First-principles data

* VSiC2 (P3m1): PW91 mean density of states in a window of roughly ±0.2 eV centred on E_F 0.434 states/eV per atom
* SnSiO4 (P-3m1): GGA-PBEsol cell volume per atom 22.1 Å³/atom